First-principles data

Pb3Mg2GeV2O12 (I41/acd) / r2SCAN+U / shear modulus: 52 GPa / Young's modulus: 134 GPa
GaAg₂BTe₄ (No. 82) / DFT (r2SCAN) / shear modulus: 21 GPa / Young's modulus: 55 GPa
β-AlAgO₂ / r2SCAN+rVV10 / shear modulus: 31 GPa / Young's modulus: 87 GPa
MoRuB4 (Pmmn) / DFT (r2SCAN) / shear modulus: 246 GPa / Young's modulus: 581 GPa
IrSiP (Pmn21) / DFT (r2SCAN) / shear modulus: 139 GPa / Young's modulus: 339 GPa
YIn11N12 (P3m1) / r2SCAN+rVV10 / shear modulus: 54 GPa / Young's modulus: 145 GPa
SnCa₃Te₄ (No. 166) / r2SCAN+rVV10 / shear modulus: 27 GPa / Young's modulus: 66 GPa
CuLuO₂ (No. 194) / DFT (r2SCAN) / shear modulus: 39 GPa / Young's modulus: 108 GPa
BeGeN2 (I-42d) / r2SCAN+rVV10 / shear modulus: 156 GPa / Young's modulus: 375 GPa
N-phase NbNaO₃ / DFT (PBEsol) / shear modulus: 52 GPa / Young's modulus: 136 GPa
TaCuAg₂Te₄ (No. 111) / DFT (r2SCAN) / shear modulus: 13 GPa / Young's modulus: 33 GPa
V₂NbBi₂RbCs₂O₁₂ (No. 15) / DFT (PBEsol) / shear modulus: 24 GPa / Young's modulus: 60 GPa
Ge₂Te₃ (No. 166) / r2SCAN+rVV10 / shear modulus: 8 GPa / Young's modulus: 21 GPa
Mg₂SrAs₂ (No. 164) / r2SCAN+rVV10 / shear modulus: 41 GPa / Young's modulus: 97 GPa
TlInS2 (R-3m) / DFT (r2SCAN) / shear modulus: 26 GPa / Young's modulus: 66 GPa
Hf₆CN₃ (No. 6) / DFT (r2SCAN) / shear modulus: 138 GPa / Young's modulus: 341 GPa